Calculated properties

α-Al2O3 (R-3c, no. 167), (C_Al–N_O) defect complex, in its lowest form at each charge by DD-r2SCAN (remark: not checked against measurements) -> V_rel (q = -2, EF = VBM) 10.9 Å³, relaxation volume ΔV_rel of the -2 charge state, Fermi energy at the conduction band edge -5.2 Å³, change in formation energy per unit tensile biaxial strain in the (001) plane for charge state -2 with the Fermi level at the valence band maximum -444 meV/%, strain derivative of the defect formation energy for uniaxial stress along [100] (tensile strain positive), charge state -2, EF at the VBM, minimum over defect orientations -191 meV/%, max. dE_f/dε over orientations (uniaxial stress ∥ [100], tensile ε > 0, q = -2, EF = E_VBM) -92 meV/%
HfO2 (Pca21), F on O's site next to N on O's site, in its lowest form at each charge by DD-r2SCAN (remark: not checked against measurements) -> relaxation volume of the defect with charge 0 2.3 Å³, dE_f/dε for biaxial strain in the (001) plane, tension positive, q = 0 -26 meV/%, strain derivative of the defect formation energy under uniaxial tension along [100], charge state 0 1 meV/%
C54 TiSi2, Ir_Ti by GGA-PBEsol (remark: not checked against measurements) -> trace of the relaxation volume tensor -4.7 Å³, rate of change of formation energy with (001) in-plane biaxial tensile strain 75 meV/%, formation energy change per unit tensile strain under [100] uniaxial stress 45 meV/%
bixbyite In2O3, (N_O–V_O) defect complex, in its lowest form at each charge by HSE (remark: not checked against measurements) -> V_rel (q = +1, EF = VBM) 4.3 Å³, relaxation volume ΔV_rel of the +1 charge state, Fermi energy at the conduction band edge 10.2 Å³, lowest (most negative or least positive) strain derivative of the formation energy among defect orientations, (001) biaxial tension, charge state +1, Fermi level at the valence band maximum -71 meV/%, maximum dE_f/dε over defect orientations for biaxial tensile strain in the (001) plane, q = +1, EF at the VBM -23 meV/%, strain derivative of the defect formation energy for uniaxial stress along [110] (tensile strain positive), charge state +1, EF at the VBM, minimum over defect orientations -41 meV/%, max. dE_f/dε over orientations (uniaxial stress ∥ [110], tensile ε > 0, q = +1, EF = E_VBM) 3 meV/%
Mo3Al (Pm-3n, no. 223), off-center H on the Al site by r²SCAN -> relaxation volume in a 216-site supercell -4.8 Å³, nearest defect atom–Mo distance 1.95 Å, off-center displacement of the H defect atom 1.18 Å, Q_Bader(H), defect atom -0.40 e
RuSi (Pm-3m), off-center H on Si's site by r²SCAN -> relaxation volume in a 216-site supercell -5.2 Å³, nearest defect atom–Ru distance 1.76 Å, off-center displacement of the H defect atom 1.08 Å, Q_Bader(H), defect atom -0.12 e
wurtzite GaN, Cr_Ga, in its lowest form at each charge by HSE (remark: not checked against measurements) -> V_rel (q = +1, EF = VBM) -0.7 Å³, relaxation volume ΔV_rel of the +1 charge state, Fermi energy at the conduction band edge 5.4 Å³, change in formation energy per unit tensile biaxial strain in the (001) plane for charge state +1 with the Fermi level at the valence band maximum -19 meV/%, slope of defect formation energy vs. tensile strain, uniaxial stress along [100], charge +1, Fermi level at the valence band edge -6 meV/%
zircon (ZrSiO4), (V_Zr–H_i) defect complex, in its lowest form at each charge by DD-r2SCAN (remark: not checked against measurements) -> V_rel (q = -3, EF = VBM) 8.7 Å³, relaxation volume ΔV_rel of the -3 charge state, Fermi energy at the conduction band edge -4.2 Å³, change in formation energy per unit tensile biaxial strain in the (001) plane for charge state -3 with the Fermi level at the valence band maximum -77 meV/%, strain derivative of the defect formation energy for uniaxial stress along [100] (tensile strain positive), charge state -3, EF at the VBM, minimum over defect orientations -44 meV/%, max. dE_f/dε over orientations (uniaxial stress ∥ [100], tensile ε > 0, q = -3, EF = E_VBM) -29 meV/%
zincblende BN, (C_N–V_N) defect complex, in its lowest form at each charge by HSE (remark: not checked against measurements) -> V_rel (q = +1, EF = VBM) 3.6 Å³, relaxation volume ΔV_rel of the +1 charge state, Fermi energy at the conduction band edge 4.1 Å³, lowest (most negative or least positive) strain derivative of the formation energy among defect orientations, (001) biaxial tension, charge state +1, Fermi level at the valence band maximum -161 meV/%, maximum dE_f/dε over defect orientations for biaxial tensile strain in the (001) plane, q = +1, EF at the VBM -105 meV/%, strain derivative of the defect formation energy for uniaxial stress along [110] (tensile strain positive), charge state +1, EF at the VBM, minimum over defect orientations -83 meV/%, max. dE_f/dε over orientations (uniaxial stress ∥ [110], tensile ε > 0, q = +1, EF = E_VBM) -38 meV/%
3C-SiC (F-43m), W on Si's site, in its lowest form at each charge by HSE (remark: not checked against measurements) -> relaxation volume of the defect with charge 0 8.0 Å³, dE_f/dε for biaxial strain in the (001) plane, tension positive, q = 0 -153 meV/%, strain derivative of the defect formation energy under uniaxial tension along [110], charge state 0 -81 meV/%
zincblende GaP (F-43m, no. 216), (H_i–H_i) defect complex, in its lowest form at each charge by r²SCAN (remark: not checked against measurements) -> relaxation volume of the defect with charge 0 6.1 Å³, lower bound over defect orientations of the formation energy change per unit tensile biaxial strain in the (001) plane, defect charge 0 -48 meV/%, max. slope of formation energy vs. (001) biaxial tensile strain across orientational variants of the defect, charge 0 -34 meV/%, rate of change of the formation energy with uniaxial-stress tensile strain along [110], q = 0, lowest value over orientations -23 meV/%, maximum ∂E_form/∂ε over orientations, uniaxial tension along [110] with lateral relaxation, charge state 0 -16 meV/%
diamond cubic Si, (B_Si–Fe_i) defect complex, in its lowest form at each charge by HSE -> V_rel (q = +1, EF = VBM) -9.5 Å³, relaxation volume ΔV_rel of the +1 charge state, Fermi energy at the conduction band edge -12.3 Å³, lowest (most negative or least positive) strain derivative of the formation energy among defect orientations, (001) biaxial tension, charge state +1, Fermi level at the valence band maximum 69 meV/%, maximum dE_f/dε over defect orientations for biaxial tensile strain in the (001) plane, q = +1, EF at the VBM 75 meV/%, strain derivative of the defect formation energy for uniaxial stress along [110] (tensile strain positive), charge state +1, EF at the VBM, minimum over defect orientations 22 meV/%, max. dE_f/dε over orientations (uniaxial stress ∥ [110], tensile ε > 0, q = +1, EF = E_VBM) 49 meV/%
β-Si3N4 (P6_3/m, no. 176), Re_Si, in its lowest form at each charge by DD-r2SCAN (remark: not checked against measurements) -> V_rel (q = -1, EF = VBM) 8.6 Å³, relaxation volume ΔV_rel of the -1 charge state, Fermi energy at the conduction band edge 6.4 Å³, change in formation energy per unit tensile biaxial strain in the (001) plane for charge state -1 with the Fermi level at the valence band maximum -163 meV/%, strain derivative of the defect formation energy for uniaxial stress along [100] (tensile strain positive), charge state -1, EF at the VBM, minimum over defect orientations -135 meV/%, max. dE_f/dε over orientations (uniaxial stress ∥ [100], tensile ε > 0, q = -1, EF = E_VBM) -1 meV/%
wurtzite AlN, (Ge_Al–Si_Al) defect complex, in its lowest form at each charge by HSE (remark: the pair may not be bound; not checked against measurements) -> V_rel (q = +2, EF = VBM) -2.2 Å³, relaxation volume ΔV_rel of the +2 charge state, Fermi energy at the conduction band edge 11.7 Å³, change in formation energy per unit tensile biaxial strain in the (001) plane for charge state +2 with the Fermi level at the valence band maximum 261 meV/%, strain derivative of the defect formation energy for uniaxial stress along [100] (tensile strain positive), charge state +2, EF at the VBM, minimum over defect orientations 92 meV/%, max. dE_f/dε over orientations (uniaxial stress ∥ [100], tensile ε > 0, q = +2, EF = E_VBM) 94 meV/%
wurtzite ZnO, (N_O–V_Zn) defect complex, in its lowest form at each charge by DD-r2SCAN (remark: not checked against measurements) -> V_rel (q = -2, EF = VBM) 2.7 Å³, relaxation volume ΔV_rel of the -2 charge state, Fermi energy at the conduction band edge -2.3 Å³, change in formation energy per unit tensile biaxial strain in the (001) plane for charge state -2 with the Fermi level at the valence band maximum -16 meV/%, strain derivative of the defect formation energy for uniaxial stress along [100] (tensile strain positive), charge state -2, EF at the VBM, minimum over defect orientations -19 meV/%, max. dE_f/dε over orientations (uniaxial stress ∥ [100], tensile ε > 0, q = -2, EF = E_VBM) 3 meV/%
body-centered cubic Mo, Sn_Mo by GGA-PBEsol (remark: this method missed its lab check) -> trace of the relaxation volume tensor 3.8 Å³, rate of change of formation energy with (110) in-plane biaxial tensile strain -72 meV/%, formation energy change per unit tensile strain under [100] uniaxial stress -32 meV/%
alpha-quartz GeO2 (P3121), vacancy of O, in its lowest form at each charge by DD-r2SCAN (remark: not checked against measurements) -> relaxation volume of the defect with charge 0 -9.5 Å³, dE_f/dε for biaxial strain in the (001) plane, tension positive, q = 0 24 meV/%, rate of change of the formation energy with uniaxial-stress tensile strain along [100], q = 0, lowest value over orientations 2 meV/%, maximum ∂E_form/∂ε over orientations, uniaxial tension along [100] with lateral relaxation, charge state 0 18 meV/%
HfZrO4 (Pc, no. 7), (Mg_Hf–N_O) defect complex, an ordered alloy, in its lowest form at each charge by DD-r2SCAN (remark: not checked against measurements) -> V_rel (q = +2, EF = VBM) 3.3 Å³, relaxation volume ΔV_rel of the +2 charge state, Fermi energy at the conduction band edge 7.6 Å³
zincblende InP (F-43m, no. 216), Na_In, in its lowest form at each charge by r²SCAN -> V_rel (q = -2, EF = VBM) 6.6 Å³, relaxation volume ΔV_rel of the -2 charge state, Fermi energy at the conduction band edge -20.7 Å³, change in formation energy per unit tensile biaxial strain in the (001) plane for charge state -2 with the Fermi level at the valence band maximum -26 meV/%, slope of defect formation energy vs. tensile strain, uniaxial stress along [110], charge -2, Fermi level at the valence band edge -13 meV/%
L12 Al3Sc, Sc_Al by r²SCAN (remark: not checked against measurements) -> trace of the relaxation volume tensor 11.7 Å³, minimum dE_f/dε over defect orientations for biaxial tensile strain in the (001) plane -112 meV/%, upper bound over defect orientations of the formation energy change per unit tensile biaxial strain in the (001) plane -102 meV/%, rate of change of the formation energy with uniaxial-stress tensile strain along [100], lowest value over orientations -51 meV/%, dE_f/dε for uniaxial stress ∥ [100] (ε > 0 in tension, max. over orientations) -42 meV/%
beta-Ga2O3, (Al_Ga–O_i) defect complex, in its lowest form at each charge by HSE (remark: not checked against measurements) -> V_rel (q = +1, EF = VBM) 6.0 Å³, relaxation volume ΔV_rel of the +1 charge state, Fermi energy at the conduction band edge 13.4 Å³
InGaZnO4 (P2/m, no. 10), (F_O–N_O) defect complex, with its cations ordered, in its lowest form at each charge by r²SCAN (remark: not checked against measurements) -> relaxation volume of the defect with charge 0 2.8 Å³, dE_f/dε for biaxial strain in the (001) plane, tension positive, q = 0 -50 meV/%, strain derivative of the defect formation energy under uniaxial tension along [100], charge state 0 -28 meV/%
monoclinic ZrO2 (P21/c), F on O's site next to a vacancy of O, in its lowest form at each charge by r²SCAN (remark: not checked against measurements) -> V_rel (q = +1, EF = VBM) -1.4 Å³, relaxation volume ΔV_rel of the +1 charge state, Fermi energy at the conduction band edge -1.3 Å³, change in formation energy per unit tensile biaxial strain in the (001) plane for charge state +1 with the Fermi level at the valence band maximum 8 meV/%, slope of defect formation energy vs. tensile strain, uniaxial stress along [100], charge +1, Fermi level at the valence band edge 30 meV/%
α-quartz SiO2 (P3221), vanadium (V, which isn't a vacancy) on Si's site, in its lowest form at each charge by DD-r2SCAN (remark: not checked against measurements) -> V_rel (q = -1, EF = VBM) 16.6 Å³, relaxation volume ΔV_rel of the -1 charge state, Fermi energy at the conduction band edge -4.1 Å³